Simulation summary

Crystal  Symmetry  Case  Theory  Average DOS within approximately ±0.2 eV of the Fermi level [states/eV per atom]
Heusler MgNi2In(110) slab  Fm-3m, cubic  4.3 Å film  PBEsol  0.610